Calculated properties

Within r²SCAN+D3(BJ), a neutral S interstitial in TaSn4S7Se3 in P3m1 (45-atom cell, from the pure elements) is found to have a defect formation energy of 1.50 eV.
A neutral Nb vacancy (5-fold site) in ScAlNb2O8 in Cm, monoclinic (36-atom supercell, elemental reference states) was studied in DFT (PBEsol) (remark: doubtful: the cell isn't fully relaxed), where its defect formation energy equals 17.26 eV.
Within SOGGA, a neutral In antisite on the Nb site (site 3 of 4) in Nb15In in Pm-3m, cubic (32-atom host supercell, Nb-rich regime) (remark: doubtful: it includes the strain energy of another functional's geometry) is found to have a defect formation energy of 0.05 eV.
Within DFT (PBEsol), a neutral In vacancy in In2GaTe3 in P-3m1, trigonal (24-atom supercell, elemental reference states) (remark: doubtful) is found to have a defect formation energy of 0.40 eV.
Within HSE06 hybrid DFT, a neutral Cr vacancy in Sc2MoCr in P4mm, tetragonal (32-atom supercell, elemental reference states) (remark: doubtful: it includes the strain energy of another functional's geometry) is found to have a defect formation energy of 0.78 eV.
Within r2SCAN meta-GGA, a neutral Se-on-Pb antisite (next to 4 S and 2 Te) in Pb8S5SeTe2 in P2/m (32-atom cell, from the pure elements) is found to have a defect formation energy of 2.01 eV.
Within PET-MAD-S 1.6 (machine-learned potential), a neutral In vacancy in YInGeS4 in P2_1, monoclinic (28-atom supercell, elemental reference states) is found to have a defect formation energy of 1.05 eV.
A neutral Zr antisite on the Y site in YZrB4 in P6/mmm, hexagonal (24-atom supercell, elemental reference states) was studied in OFR2 (remark: doubtful: it includes the strain energy of another functional's geometry), where its defect formation energy equals -0.93 eV.
Within r2SCAN meta-GGA, a neutral Cu interstitial in Ga4Al3Sb7 in R3, rhombohedral (28-atom supercell, elemental reference states) is found to have a defect formation energy of 1.89 eV.
A neutral N interstitial in Mn5Fe3 in Cmmm, orthorhombic (32-atom host supercell, Mn-rich regime) was studied in DFT (PBEsol) (remark: doubtful), where its defect formation energy equals -1.45 eV.
A neutral Bi antisite on the Te site (site 2 of 2) in Sc8Bi3AsTe4 in R-3m, rhombohedral (32-atom supercell, elemental reference states) was studied in MACE-MPA-0 (machine-learned potential), where its defect formation energy equals 0.97 eV.
Within r²SCAN+SOC, a neutral Ga antisite on the Ti site in Ti2Ga in I4/mmm, tetragonal (27-atom host supercell, Ga-rich regime) is found to have a defect formation energy of -0.57 eV.
Within r²SCAN+D3(BJ)-ATM, a neutral Te-on-In antisite in BaIn2Te4 in I422 (28-atom cell, from the pure elements) is found to have a defect formation energy of 2.78 eV.
Within r²SCAN+SOC, a neutral Y antisite on the Sb site (site 2 of 3) in Y6AsSb5 in C2/m, monoclinic (36-atom supercell, elemental reference states) (remark: doubtful: it includes the strain energy of another functional's geometry) is found to have a defect formation energy of 5.07 eV.
Within HSE06 hybrid DFT, a neutral S-on-Hg antisite in HgZn2S2Te in P3m1 (24-atom cell, from the pure elements) (remark: doubtful: it includes the strain energy of another functional's geometry) is found to have a defect formation energy of 3.14 eV.
Within DFT (PBEsol), a neutral H interstitial in Al4Hf2ZrC6 in R-3m (52-atom cell, from the pure elements) is found to have a defect formation energy of -0.20 eV.
Neutral interstitial Ge in BaPd6Ge4 in P-6m2, hexagonal (33-atom supercell, elemental reference states) was studied in PET-OMat-S (machine-learned potential), where its defect formation energy equals 2.37 eV.
Within SevenNet-l3i5 (machine-learned potential), a neutral H interstitial in ThIrSi3 in I4mm, tetragonal (25-atom supercell, elemental reference states) is found to have a defect formation energy of 0.36 eV.
A neutral Lu vacancy (site 2 of 2) in Lu2TaNbO8 in P2, monoclinic (24-atom supercell, elemental reference states) was studied in BEEF-vdW (remark: doubtful: it includes the strain energy of another functional's geometry), where its defect formation energy equals 14.03 eV.
A neutral Al antisite on the Mg site in MgLaGa2Al in I-4m2, tetragonal (25-atom supercell, elemental reference states) was studied in BLYP (remark: doubtful: it includes the strain energy of another functional's geometry), where its defect formation energy equals -0.05 eV.
Within r²SCAN+D3(BJ), a neutral Ag vacancy (site 1 of 2) in Au4Ag3Al in P4/mmm, tetragonal (32-atom supercell, elemental reference states) (remark: doubtful: it includes the strain energy of another functional's geometry) is found to have a defect formation energy of 1.14 eV.
A neutral Zn vacancy (site 2 of 2) in TaIrZn2 in I-4m2, tetragonal (32-atom supercell, elemental reference states) was studied in DFT (PBEsol), where its defect formation energy equals 0.72 eV.
A neutral Hf vacancy in Hf3Ta2Ga3 in P-31m (48-atom cell, from the pure elements) was studied in DFT (PBEsol), where its defect formation energy equals 4.28 eV.
A neutral Y antisite on the Sr site in SrY3In4 in P4/mmm, tetragonal (32-atom supercell, elemental reference states) was studied in optB88-vdW (remark: doubtful: it includes the strain energy of another functional's geometry), where its defect formation energy equals -0.06 eV.
Within r²SCAN+D3(BJ), a neutral As vacancy (site 5 of 6) in Ga6AlAs6Sb in R3m, rhombohedral (42-atom supercell, elemental reference states) is found to have a defect formation energy of 3.73 eV.
Within MACE-MPA-0 (machine-learned potential), a neutral O vacancy in K2NbRuO6 in Fm-3m, cubic (30-atom supercell, elemental reference states) is found to have a defect formation energy of 2.78 eV.
A neutral As vacancy in Sc8SiAs3Te4 in R-3m, rhombohedral (32-atom supercell, elemental reference states) was studied in DFT-LDA (remark: doubtful: it includes the strain energy of another functional's geometry), where its defect formation energy equals 4.26 eV.
A neutral Ga vacancy in CaAg3Ga2 in P6/mmm, hexagonal (36-atom supercell, elemental reference states) was studied in HSE06 hybrid DFT (remark: doubtful: it includes the strain energy of another functional's geometry), where its defect formation energy equals 0.70 eV.
A neutral Al-on-Si antisite in CoAl6Si2 in P31m (27-atom cell, from the pure elements) was studied in optB86b-vdW (remark: doubtful: it includes the strain energy of another functional's geometry), where its defect formation energy equals 0.42 eV.
A neutral F vacancy (next to 3 Li and 1 Mn) in Li2MnF5 in C2/c (32-atom cell, from the pure elements) was studied in r2SCAN meta-GGA, where its defect formation energy equals 3.92 eV.
Within r2SCAN meta-GGA, a neutral Al antisite on the In site in InAl3AsSb3 in Amm2, orthorhombic (32-atom supercell, elemental reference states) is found to have a defect formation energy of -0.13 eV.
Within r2SCAN meta-GGA, a neutral Si vacancy (site 3 of 5) in GeSi2 in P-4m2 (48-atom cell, Si-rich) is found to have a defect formation energy of 3.31 eV.